Simulation summary

Compound & Symmetry & System & Functional & Result & experimental value \\
\hline
WRh$_3$ & C2/m, #12 & neutral $\mathrm{N_{i}}$ center, supercell of 32 atoms & PBEsol & DOS near E$_F$ (about ±0.4 eV) 0.758 states/eV per atom & - \\
Sr$_2$Au$_3$Bi & Fmmm, #69 & neutral $\mathrm{V_{Au}}$ center (site 1 of 2), supercell of 36 atoms & HSE12s & DOS near E$_F$ (about ±0.4 eV) 0.247 states/eV per atom & - \\
rock-salt VN & Fm-3m & - & optPBE-vdW & DOS near E$_F$ (about ±0.4 eV) 0.929 states/eV per atom; shear modulus (VRH average) 160.2 GPa; Hill-averaged Young's modulus 410.1 GPa; single-crystal elastic constant C11 614.8 GPa; single-crystal elastic constant C12 158.2 GPa; single-crystal elastic constant C44 126.0 GPa & shear modulus 159 GPa (isotropic average), Young's modulus 357 GPa (NaCl type); VN (cubic, Fm-3m): C11 530 GPa (epitaxial single-crystal film on MgO(001), 1.2 um thick, SAW velocity directional variation), C12 121 GPa (epitaxial single-crystal film on MgO(001), 1.2 um thick, SAW velocity directional variation), C44 132 GPa (epitaxial single-crystal film on MgO(001), 2.6 um thick, SAW velocity directional variation) \\
NiAs-type AlP & P63/mmc & - & vdW-DF-C09 & DOS near E$_F$ (about ±0.4 eV) 0.184 states/eV per atom & - \\
Ca$_3$Zn$_2$As$_4$ & C2/m, #12 & $\mathrm{In_{Zn}}$ center, substituted fraction x = 1/8 & r2SCAN & DOS near E$_F$ (about ±0.4 eV) 0.096 states/eV per atom & - \\
In$_7$AsSb$_6$ & Cm, #8 & - & LDA & DOS near E$_F$ (about ±0.4 eV) 0.075 states/eV per atom & - \\
V$_3$Cr$_5$ & Cmmm, #65 & neutral vanadium on the Cr site (site 3 of 3), supercell of 32 atoms & HSE06 & DOS near E$_F$ (about ±0.4 eV) 0.612 states/eV per atom & - \\
6R-TaS$_2$ & R3m, #160 & $\mathrm{Fe_{Ta}}$ center (site 1 of 2), substituted fraction x = 1/8 & LDA & DOS near E$_F$ (about ±0.4 eV) 0.457 states/eV per atom & - \\
Fe3SnC & Pm-3m & Pb substituting for Sn, 1 in 8 & HSE06 & DOS near E$_F$ (about ±0.4 eV) 0.299 states/eV per atom; spin polarization around the Fermi energy -72.73 %; total magnetization of the cell 68.69 Bohr magnetons; maximum atom-resolved spin moment 2.938 Bohr magnetons & - \\
In4N2PSb & Amm2 & Ru substituting for Sb, 1 in 4 & r2SCAN & DOS near E$_F$ (about ±0.4 eV) 0.182 states/eV per atom & - \\
Mg$_2$Sc$_2$Pt$_3$ & R-3m, #166 & - & HSE12s & DOS near E$_F$ (about ±0.4 eV) 0.421 states/eV per atom & - \\
ZrTaC$_2$ & R-3m, #166 & vanadium on the Zr site, substituted fraction x = 1/8 & PBEsol & DOS near E$_F$ (about ±0.4 eV) 0.308 states/eV per atom & - \\
BaNi$_3$Ge$_2$ & P6$_3$/mmc, #194 & $\mathrm{Ga_{Ge}}$ center, substituted fraction x = 1/12 & r2SCAN+SOC & DOS near E$_F$ (about ±0.4 eV) 0.610 states/eV per atom & - \\
LaPd$_8$Cu$_4$ & C2/m, #12 & - & PBEsol & DOS near E$_F$ (about ±0.4 eV) 0.803 states/eV per atom & - \\
Ti$_2$FeIr & Fm-3m, #225 & $\mathrm{Ru_{Fe}}$ center, substituted fraction x = 1/8 & MGGAC & DOS near E$_F$ (about ±0.4 eV) 0.485 states/eV per atom; spin polarization around the Fermi energy 45.90 %; total magnetization of the cell 6.786 Bohr magnetons; maximum atom-resolved spin moment 2.041 Bohr magnetons & - \\
Nb3Se4 & P63/m & - & MS0 & DOS near E$_F$ (about ±0.4 eV) 0.416 states/eV per atom & - \\